Calculated properties

We ran r2SCAN+rVV10 on the bismuth aluminum chloride BiAlCl₆ (R3̄) and found that its crystallographic density Dx is 3.89 g/cm^3 and its cohesive energy of the solid is 3.25 eV per atom.
We ran r²SCAN on ThCr2Si2-type BaRh2As2 (I4/mmm) and found that its crystallographic density Dx is 7.65 g/cm^3, its formation energy with respect to competing phases is -102 meV per atom, its cohesive energy of the solid is 4.67 eV per atom and its DOS at the Fermi level is 0.65 per eV per atom.
We ran r²SCAN on KSb(BO₃)₂ (R3̄) and found that its crystallographic density Dx is 3.68 g/cm^3, its formation energy with respect to competing phases is -16 meV per atom and its cohesive energy of the solid is 5.50 eV per atom.
We ran r2SCAN+rVV10 on AcBiO₂Te (I4mm) and found that its crystallographic density Dx is 8.96 g/cm^3, its formation energy with respect to competing phases is 40 meV per atom and its cohesive energy of the solid is 5.06 eV per atom.
We ran r²SCAN on intermetallic SrCaTl₆ (P4/mmm) and found that its crystallographic density Dx is 9.65 g/cm^3, its formation energy with respect to competing phases is 16 meV per atom, its cohesive energy of the solid is 2.34 eV per atom and its DOS at the Fermi level is 0.50 per eV per atom.
We ran r²SCAN on Hf4TaN5 (R-3m) and found that its crystallographic density Dx is 14.10 g/cm^3, its formation energy with respect to competing phases is 103 meV per atom, its cohesive energy of the solid is 7.48 eV per atom and its DOS at the Fermi level is 0.29 per eV per atom.
When CsInSi₂S₆ (I4/mcm) is calculated with r2SCAN+rVV10, the crystallographic density Dx is 2.73 g/cm^3 and the cohesive energy of the solid is 4.07 eV per atom.
We ran r2SCAN+rVV10 on α-Na₂Si₂O₅ and found that its crystallographic density Dx is 2.54 g/cm^3, its formation energy with respect to competing phases is 8 meV per atom and its cohesive energy of the solid is 5.65 eV per atom. When it is measured, the density is 2.47 g/cm³ (high-temperature form).